DFT results

1. TaSnPt2Se8 in Pm, 2D sheet, 2-layer stack: HSE06+D3(BJ) work function 5.1 eV
2. CsAu2P (010) in Cmcm, 7.2 Å thick film: HSE computed smallest direct gap 1.693 eV
3. AgTeF6 in Fm-3m: r2SCAN+SOC density of states within about 0.4 eV of the Fermi level 0.171 states/eV per atom
4. blue gold (AuIn2), Sb at the In position (SbIn), substituted fraction x = 1/16: r²SCAN lattice constant a 6.588 Å, mean distance from the doped site to its 4 nearest neighbours 2.879 Å, change in volume per atom 1.060 %
5. Cu4SiGeSe6 in Cm: GGA-PBEsol formation energy -0.2 eV/atom
6. ZrNi3S3 in R-3: r²SCAN density of states within about 0.4 eV of the Fermi level 0.579 states/eV per atom, spin polarisation near the Fermi level -29.67 %, largest spin moment on one atom 0.430 μB
7. ZnHg3SSeTe2 in Fmm2: r²SCAN formation energy -0.3 eV/atom
8. HfTa3C4 in Cmmm, neutral Ta vacancy (VTa) (site 2 of 2), 32-atom supercell, elemental reference states: GGA-PBEsol formation energy 5.5 eV
9. LuScS2Br2 in Pmm2, sheet, 2 layers: optB88-vdW (remark: doubtful) electron affinity 4.6 eV
10. SnGe5 in Cm, neutral Sn vacancy (VSn) (site 1 of 2), 36-atom host supercell, Ge-rich regime: r²SCAN formation energy 2.6 eV
11. Y3Rh2NiIn3 in P31m, Sc at the Y position (ScY), substituted fraction x = 1/9: r2SCAN+rVV10 density of states within about 0.4 eV of the Fermi level 0.608 states/eV per atom
12. La2PbI2 in P-3m1, 2D sheet, 1 layer thick: rVV10 ionization energy 4.5 eV